delafossite silver indium oxide, Hg-on-In substitution, 1 in 7 by r2SCAN meta-GGA => substitution energy 4.80 eV